Computed values

| compound | case | functional | calculated band gap [eV] |
|---|---|---|---|
| TiSSe | 2D sheet | HSEsol | 0.0 |